Crystal	Symmetry	Case	Functional	Remark	Result
Mo	Im-3m	free-standing 0.63 nm thick (100) film, 4 atomic layers	r2SCAN meta-GGA	magnetic here, unlike the bulk, perhaps spuriously; functionals differ widely on its moments	density of states at the Fermi level 1.01 states/(eV atom)
Ru	#194	randomly distributed Si_Ru substitutional defects, 6.2 defects per 100 lattice sites	r2SCAN on PBEsol geometries	-	density of states at the Fermi level 0.77 states/(eV atom)
PtSi	#62	substrate-free layer, 1.12 nm thick, parallel to the (100) plane, 16-atomic-layer slab, Si-terminated on both sides, unrelaxed spacing of 0.96 Å to the subsurface Pt layer	PBEsol + non-self-consistent spin-orbit coupling on rescaled r2SCAN geometries	-	density of states at the Fermi level 0.222 states/(eV atom)
Cu	Fm-3m	free-standing 1.24 nm thick (111) film, 6 atomic layers, with 9 H atoms/nm² adsorbed in an ordered layer on the top face	r2SCAN meta-GGA	-	electronic density of states D(E_F) per atom of the conducting material 0.312 states/(eV atom)
CoSi₂	#225	randomly distributed O interstitials, 5.8 defects per 100 lattice sites	LDA on PBEsol geometries	not fully relaxed	density of states at the Fermi level 0.27 states/(eV atom)
Si₂W	#139	randomly distributed N interstitials, 3.2 defects per 100 lattice sites	r2SCAN on PBEsol geometries	-	density of states at the Fermi level 0.12 states/(eV atom)
AlIr	#221	substrate-free layer, 1.06 nm thick, parallel to the (110) plane, slab of 5 atomic layers, ordered Cl adlayer (7.9 atoms/nm²) on the top surface	RPBE on rescaled r2SCAN geometries	-	electronic density of states D(E_F) per atom of the conducting material 0.307 states/(eV atom)
CW	#187	substrate-free layer, 1.26 nm thick, parallel to the (101̄0) plane, 10 atomic planes, top and bottom surfaces differ, upper one terminated by C	PBEsol + non-self-consistent spin-orbit coupling on rescaled r2SCAN geometries	functionals differ widely on its moments	density of states at the Fermi level 0.360 states/(eV atom)
Rh	#225	substrate-free layer, 0.94 nm thick, parallel to the (110) plane, number of atomic layers N = 7	PBEsol + non-self-consistent spin-orbit coupling on rescaled r2SCAN geometries	functionals differ widely on its moments	density of states at the Fermi level 1.65 states/(eV atom)
Ir	#225	free-standing [111] nanowire (d = 0.92 nm), periodic cell containing 31 atoms	PBEsol on rescaled r2SCAN geometries	a lower magnetic state may have been missed; functionals differ widely on its moments	density of states at the Fermi level 1.76 states/(eV atom)
MoSi₂	#139	randomly distributed Mo vacancies, 3.2 defects per 100 lattice sites, i.e. 10% of the Mo sublattice	r2SCAN on PBEsol geometries	-	density of states at the Fermi level 0.076 states/(eV atom)
amorphous Ta48Si12N40	-	melt-quenched	r2SCAN on PBEsol geometries	a learned potential made the glass	density of states at the Fermi level 0.32 states/(eV atom)
Ni₂Si	#62	free-standing [010] nanowire (d = 0.57 nm), 9-atom Ni₆Si₃ repeat unit	PBEsol on rescaled r2SCAN geometries	-	density of states at the Fermi level 0.569 states/(eV atom)
AlRu	#221	substrate-free layer, 1.05 nm thick, parallel to the (110) plane, slab of 5 atomic layers, ordered H adlayer (7.9 atoms/nm²) on the top surface	RPBE on rescaled r2SCAN geometries	functionals differ widely on its moments	electronic density of states D(E_F) per atom of the conducting material 0.881 states/(eV atom)
NiSi	#62	randomly distributed P_Si substitutional defects, 3.1 defects per 100 lattice sites, i.e. 6% of the Si sublattice	DFT (PBEsol)	-	density of states at the Fermi level 0.30 states/(eV atom)
W₃₆Si₂₄N₄₀ with an amorphous structure	-	melt-and-quench method	r2SCAN on PBEsol geometries	a learned potential made the glass	density of states at the Fermi level 0.28 states/(eV atom)
Ta	#229	randomly distributed P_Ta substitutional defects, 3.0 defects per 100 lattice sites	LDA on PBEsol geometries	-	density of states at the Fermi level 1.2 states/(eV atom)
RhAl	Pm-3m	randomly placed Rh atoms on Al sites, 6.1 per 100 lattice sites, or 12% of the Al sites	r2SCAN on PBEsol geometries	-	density of states at the Fermi level 0.53 states/(eV atom)
Al₃Li with an amorphous structure	-	melt-and-quench method	LDA on PBEsol geometries	a learned potential made the glass	density of states at the Fermi level 0.37 states/(eV atom); energy above the Pm-3m crystal 0.107 eV/atom
Al₃Sc	#221	substrate-free layer, 0.72 nm thick, parallel to the (110) plane, 5 atomic planes thick, aluminum outermost on each side	r2SCAN meta-GGA	-	density of states at the Fermi level 0.595 states/(eV atom)
MoP	#187	substrate-free layer, 1.75 nm thick, parallel to the (0001) plane, 11-atomic-layer slab, Mo termination on both surfaces, ordered N overlayer adsorbed on the upper one at a coverage of 5.5 atoms/nm²	PBEsol on rescaled r2SCAN geometries	-	electronic density of states D(E_F) per atom of the conducting material 0.552 states/(eV atom)
amorphous OsAl	-	melt-quenched	LDA on PBEsol geometries	a learned potential made the glass	density of states at the Fermi level 0.58 states/(eV atom); energy above the Pm-3m crystal 0.309 eV/atom
Al₃Ti	#139	randomly distributed Al_Ti substitutional defects, D0₂₂ structure, 6.2 defects per 100 lattice sites, i.e. 25% of the Ti sublattice	LDA on PBEsol geometries	-	density of states at the Fermi level 0.43 states/(eV atom)
NTa	#225	randomly distributed N vacancies, 12.0 defects per 100 lattice sites, i.e. 24% of the N sublattice	DFT (PBEsol)	the perfect host distorts too	density of states at the Fermi level 0.37 states/(eV atom)
Ag	#225	free-standing [110] nanowire (d = 1.03 nm), periodic cell containing 14 atoms	r2SCAN meta-GGA	-	density of states at the Fermi level 0.246 states/(eV atom)
W	#229	substrate-free layer, 1.75 nm thick, parallel to the (100) plane, number of atomic layers N = 11	RPBE on rescaled r2SCAN geometries	-	density of states at the Fermi level 0.711 states/(eV atom)
Al2Lu	Fd-3m	randomly placed Lu vacancies, 5.9 per 100 lattice sites, or 18% of the Lu sites	DFT (PBEsol)	-	density of states at the Fermi level 0.50 states/(eV atom)
Pd2Si	P-62m	free-standing 1.12 nm thick (10-10) film, 14 atomic layers, both faces Pd-terminated and cut 0.34 Å above the next Si layer	PBEsol + non-self-consistent spin-orbit coupling on rescaled r2SCAN geometries	-	density of states at the Fermi level 0.237 states/(eV atom)
Co	#194	free-standing [101̄0] nanowire (d = 0.43 nm), periodic cell containing 6 atoms	RPBE on rescaled PBEsol geometries	a lower magnetic state may have been missed	density of states at the Fermi level 1.21 states/(eV atom)
NiSi₂	#225	substrate-free layer, 3.11 nm thick, parallel to the (111) plane, 30-atomic-layer slab, Si-terminated on both sides, unrelaxed spacing of 0.78 Å to the subsurface Ni layer	RPBE on rescaled r2SCAN geometries	-	density of states at the Fermi level 0.300 states/(eV atom)
AlCo	#221	free-standing [100] nanowire (d = 1.74 nm), 60-atom Al₃₀Co₃₀ repeat unit	r2SCAN on rescaled PBEsol geometries	-	density of states at the Fermi level 0.300 states/(eV atom)
LiAl with an amorphous structure	-	melt-and-quench method	DFT (PBEsol)	a learned potential made the glass	density of states at the Fermi level 0.29 states/(eV atom); energy above the Fd-3m crystal 0.110 eV/atom